{"formula": "rock-salt CaS", "case": "calcium vacancy diffusion, charge state -2", "xc": "r²SCAN", "remark": "not checked against measurements", "migration barrier for the shortest hop (4.03 Å) [eV]": 1.90}
{"formula": "ZrSe2", "sg": "P-6m2", "case": "layer: kind 3 of 3", "xc": "r2SCAN+rVV10", "monolayer electron affinity χ [eV]": 5.15, "layer thickness z_max − z_min from atomic coordinates [angstrom]": 3.13, "relaxation strain of the exfoliated layer [%]": 1.4, "centre-to-centre layer separation in the crystal [angstrom]": 6.42, "shortest interlayer contact distance d_min [angstrom]": 3.79}
{"formula": "Pd2As", "sg": "Cmc2_1", "case": "(010)-oriented surface, outermost layer As, subsurface Pd and Pd", "xc": "r²SCAN", "directionally averaged tensile surface stress [N/m]": -0.1}
{"formula": "alpha-quartz SiO2", "sg": "P3221", "case": "interstitial Na, in the growth that favours it most", "xc": "r2SCAN with HSE06 band edges", "remark": "further charges may be stable", "charge-state +1 formation energy (E_F at the VB maximum) [eV]": -4.01, "charge-state 0 formation energy (E_F at the VB maximum) [eV]": 2.30}
{"formula": "La3Ni4Ge4", "sg": "Immm", "case": "(107) surface, ending in Ni over Ni and 2 Ge", "xc": "r²SCAN", "work function [eV]": 3.5}
{"formula": "bronze-phase TiO2", "case": "hydrogen interstitial defect", "xc": "r2SCAN with HSE06 band edges", "remark": "further charges may be stable", "(1+/0) thermodynamic transition level above the valence band edge [eV]": 4.00, "donor ionization energy (1+/0) [eV]": 0.38}
{"formula": "CaC2O4", "sg": "Pmna", "case": "hydrogen interstitial defect, growth conditions most conducive to defect formation", "xc": "r2SCAN with HSE06 band edges", "formation energy with the Fermi level at midgap [eV]": 1.19}
{"formula": "PtSnO4", "sg": "I4_1md", "case": "(110)-oriented surface, outermost layer 2 O, subsurface PtSn", "xc": "r²SCAN", "O surface-atom displacement along the outward normal, referenced to the slab center [angstrom]": 0.09}
{"formula": "BaSbO2Cl", "sg": "Cmcm", "case": "oxygen vacancy", "xc": "r2SCAN with HSE06 band edges", "remark": "further charges may be stable", "spectral width of the emission at T = 300 K (e⁻ capture, initial q = +2) [eV]": 0.64}
{"formula": "Sr5CaO6", "sg": "C2/m", "case": "(10-1) surface, ending in Sr5CaO6 over Sr5CaO6", "xc": "r²SCAN", "occupied surface-state energy referenced to the valence band top [eV]": 0.23, "energy of the lowest unoccupied surface state below the CBM [eV]": 0.57, "directionally averaged tensile surface stress [N/m]": 1.8}
{"formula": "skutterudite Ge3Ir2S3", "xc": "r²SCAN", "computed band gap E_g [eV]": 1.2}
{"formula": "UPd2Ge2", "sg": "I4/mmm", "case": "(001)-oriented surface, outermost layer half a plane of U, subsurface Ge", "xc": "r²SCAN", "U surface-atom displacement along the outward normal, referenced to the slab center [angstrom]": -0.43}
{"formula": "Ba2(BO3)Br", "sg": "P-3m1", "case": "bromine vacancy", "xc": "r2SCAN with HSE06 band edges", "unpaired electron number in the q = +1 state": 0.00, "unpaired electron number in the q = 0 state": 1, "unpaired electron number in the q = -1 state": 0.00}
{"formula": "SrSiO3", "sg": "Pm-3m", "case": "Si vacancy", "xc": "HSE", "(1+/0) thermodynamic transition level above the valence band edge [eV]": 0.60, "donor ionization energy (1+/0) [eV]": 4.11, "(0/3−) thermodynamic transition level above the valence band edge [eV]": 1.14, "(0/3−) thermodynamic transition level below the conduction band edge [eV]": 3.58, "(3−/4−) thermodynamic transition level above the valence band edge [eV]": 1.36, "(3−/4−) thermodynamic transition level below the conduction band edge [eV]": 3.35}
{"formula": "fluorite CaF2", "case": "yttrium–sodium defect pair (Y_Ca–Na_Ca)", "xc": "HSE", "remark": "the host may rearrange around Na_Ca–Y_Ca(-2); the host may rearrange around Y_Ca(-1)", "binding energy of the complex for Na_Ca′ + Y_Ca′ -> (Na_Ca-Y_Ca)′′ (isolated defects minus complex) [eV]": -0.30}
{"formula": "GaN", "case": "sulfur–carbon defect pair (S_N–C_Ga)", "xc": "HSE", "binding energy of the complex for C_Ga• + S_N• -> (C_Ga-S_N)•• (isolated defects minus complex) [eV]": 0.49, "binding energy of the complex for C_Ga• + S_N• + e⁻ -> (C_Ga-S_N)• (isolated defects minus complex) [eV]": 1.20}